Calculated properties

With PBEsol, we obtain for a neutral aluminum monovacancy (site 2 of 4) in rhombohedral ordered Al0.8Ga0.2N in R3m, #160 (40-atom supercell) an average displacement of first-nearest-neighbor atoms away from the defect site of 0.238 Å and a largest atomic shift in the host crystal of 0.256 Å.
Calculations on the orthorhombic In3PAsSb (100) surface in Imm2, #44 (thickness t = 10.9 Å) with r²SCAN (remark: doubtful: it includes the strain energy of another functional's geometry) yield a surface energy per unit area of 0.54 J/m².
With PBE, we obtain for rhombohedral ordered In0.5Al1.5O3 in R3, #146 a length of lattice vector a of 5.005 Å, a unit cell dimension c of 13.46 Å, a density of 4.978 g/cm3, an average nearest-neighbor distance of 1.911 Å and a mean Al–neighbor distance (6 nearest neighbors) of 1.953 Å.
With PBE, we obtain for cubic Zr8CN7 in Fm-3m, #225 a ΔH_f of -1.68 eV per atom.
Calculations on the orthorhombic Pt3Ge2 (100) surface in Cmcm, #63 (thickness t = 7.1 Å) with PBE yield a work function Φ of 4.82 eV.
Calculations on cubic CsRbAgInBr6 in F-43m, #216 with MACE-MPA-0 (machine-learned potential) (remark: doubtful: the cell is unstable against strain in DFT) yield a bulk modulus K of 21 GPa.
With PBEsol, we obtain for the monoclinic RuNiSi4 (100) surface in C2/m, #12 (thickness t = 12.4 Å) a density of states within about 0.2 eV of the Fermi energy of 0.348 states/eV per atom.
With LDA, we obtain for monoclinic Cd4Zn2Te3S3 in C2, #5 a ΔH_f of -0.47 eV per atom.
With vdW-DF-cx, we obtain for tetragonal Sr4Zr2SnPbO12 in P4/m, #83 (remark: doubtful: it includes the strain energy of another functional's geometry) a mixing energy relative to Sr2ZrSnO6 and Sr2ZrPbO6 in the P4/mbm structure of 2.116 meV per atom.
With HSE06@PBE, we obtain for germanium replacing bismuth (3-fold site) in alpha-Bi2SeO5 (1 in every 8 substituted) a theoretical occupied-unoccupied gap of 1.610 eV, a net magnetic moment of the simulation cell (spin only) of 1 μB and a max. atomic spin moment m_s of 0.218 μB.
Calculations on tetragonal ordered Mg0.5Hg0.5S in P4/mmm, #123 with LDA yield a density of states within about 0.2 eV of the Fermi energy of 0.232 states/eV per atom and a mean Fermi speed of 5.589 10⁵ m/s.
Calculations on a neutral indium antisite on the tellurium site in cubic indium monotelluride (InTe) in Fm-3m, #225 (32-atom simulation cell, Te-rich chemical potentials) with MACE-MPA-0 (machine-learned potential) yield an E_f of 1.30 eV.
With r²SCAN, we obtain for a sheet of GeS2 in P42/nmc (2 layers) a theoretical minimum vertical band gap of 1.931 eV.
Calculations on the hexagonal Nb2MoCN2 (11-20) surface in P-6m2, #187 (thickness t = 8.9 Å) with rev-vdW-DF2 yield a density of states within about 0.2 eV of the Fermi energy of 0.485 states/eV per atom.
Experiment gives ZrO2 (phase not stated) an electron affinity of 2.07 eV. With PBE0@PBE, we obtain for the (010) face of orthorhombic zirconium oxide (ZrO2) in Pnma, #62 (thickness t = 6.8 Å) a conduction band minimum below the vacuum level of 1.23 eV.
In experiments on HgIn2Te4 (I-42m), the C44 is 21.4 GPa (defect stannite, single crystal, ultrasonic pulse superposition). With PET-OMAD-S (machine-learned potential), we obtain for defect stannite HgIn2Te4 a stiffness matrix element C44 of 17.99 GPa, a VRH Poisson's ratio of 0.281, a polycrystalline longitudinal sound velocity of 2.666 km/s, a polycrystalline transverse sound velocity of 1.470 km/s and an elastic Debye temperature θ_D of 150.4 K.
With r²SCAN, we obtain for a (010)-cut slab of ordered Ni2Ge0.5Si0.5 (approximately 10 Å thick, indexed in the ordered unit cell, with Sn on the outermost Ge sites) a density of states within about 0.2 eV of the Fermi energy of 0.573 states/eV per atom.
Calculations on a neutral nitrogen monovacancy (next to 6 Nb) in hexagonal TaNb2N3 in P-6m2, #187 (24-atom simulation cell, +1.5% equibiaxial strain parallel to (0001)) with PBEsol yield an average displacement of first-nearest-neighbor atoms away from the defect site of 0.017 Å and a largest atomic shift in the host crystal of 0.017 Å.
With LDA, we obtain for bismuth replacing tin in trigonal TiSnS3Se in P3m1, #156 (1 in every 4 substituted) (remark: doubtful: it includes the strain energy of another functional's geometry) a substitution energy of 1.40 eV.
Calculations on tetragonal ordered Sr0.5Ca0.5SnO3 in I-42m, #121 with PBE yield a density of 5.723 g/cm3, an average nearest-neighbor distance of 2.170 Å, a length of lattice vector a of 5.681 Å, a unit cell dimension c of 8.291 Å and a mean Sn–neighbor distance (6 nearest neighbors) of 2.078 Å.
Calculations on a sheet of MgCdCl2Br2 in Cm (1 layer) with RPBE+D3 yield a conduction band minimum below the vacuum level of 3.45 eV.
With r²SCAN, we obtain for the C54 titanium disilicide (100) surface (thickness t = 4.8 Å) (remark: doubtful: it includes the strain energy of another functional's geometry) a surface energy per unit area of 2.00 J/m².
Calculations on orthorhombic ordered TiSi0.5Ge0.5O4 in Immm, #71 with rigid-ion Morse (force field) yield a G_VRH of 139.8 GPa, an isotropic Young's modulus in the Voigt–Reuss–Hill (VRH) scheme of 355.2 GPa, a highest Γ-point phonon frequency of the simulation cell of 950.6 cm-1, a mixing energy relative to TiGeO4 and TiSiO4 in the Cmmm structure of 5.307 meV per atom, a VRH Poisson's ratio of 0.271 and a polycrystalline longitudinal sound velocity of 9.778 km/s.
Experiment gives bulk SiC (cubic, F-43m) a smallest direct gap of 6.0 eV (300 K). Calculations on the 4H-silicon carbide (10-10) surface (slab thickness 10.7 Å, H-passivated) with PBE0@PBE yield a theoretical minimum vertical band gap of 4.225 eV.
Calculations on tetragonal TiTaCo6 in P4/mmm, #123 with PBEsol yield a length of lattice vector a of 3.567 Å, a unit cell dimension c of 7.124 Å, a density of 10.67 g/cm3, an average nearest-neighbor distance of 2.505 Å and a mean Ti–neighbor distance (12 nearest neighbors) of 2.507 Å.
Calculations on monoclinic CdBiS2I in C2/m, #12 with PBEsol yield a CBM effective mass of 0.27 mₑ.
With PBE, we obtain for the (001) surface of anatase HfO2 in I41/amd (5.2 Å film) an ionization potential (IP) of 5.86 eV.
Calculations on the tetragonal ordered Hf0.5Zr0.5O2 (100) surface in I-4m2, #119 (thickness t = 8.0 Å) with PBEsol yield an ionization potential (IP) of 6.77 eV.
Calculations on P substituting for O (site 1 of 4) in Sn3GeO8 in Pmmm (1 in 16) with mBJ yield a net magnetic moment of the simulation cell (spin only) of 1 μB and a max. atomic spin moment m_s of 0.449 μB.
With PBE, we obtain for the rhombohedral SnHfGe2 (11-20) surface in R3m, #160 (thickness t = 4.3 Å) (remark: doubtful: the cells may differ in a second way, such as a distortion that only some of them made, so their differences needn't come from the stated change) a theoretical bandgap energy of 0.00 eV.
With SevenNet-l3i5 (machine-learned potential), we obtain for orthorhombic ordered K2AgSb0.5As0.5 in Amm2, #38 a polycrystalline transverse sound velocity of 1.451 km/s and an elastic Debye temperature θ_D of 150.2 K.
Calculations on the tetragonal ordered Sr0.5Ca0.5TiO3 (100) surface in I-42m, #121 (thickness t = 8.1 Å) with PBEsol yield an average nearest-neighbor distance of 1.982 Å, a slab thickness d between the centres of the outermost atoms of 7.331 Å and a minimum distance between any two atoms of 1.762 Å.